First-principles data

| Formula | Case | Theory | C_Q(⁶⁹Ga) [MHz] | N↑ − N↓ in the atom's Voronoi cell [electrons] |
|---|---|---|---|---|
| wurtzite GaN | In_Ga–Be_Ga complex, charge 0, spin 1/2, about C1 symmetry, nucleus: Ga with 4 N at 1.91 to 1.94 Å, 1.94 Å from the atom with the most spin | r2SCAN on HSE06 geometries | 12.0 | -0.006 |